Calculations on Au4In5Pd2Sn3 (P1) with LDA (remark: doubtful: it includes the strain energy of another functional's geometry) yield an energy of mixing from PdAu2Sn4 and PdAu2In4 in the C2/m structure of 1.459 meV/atom.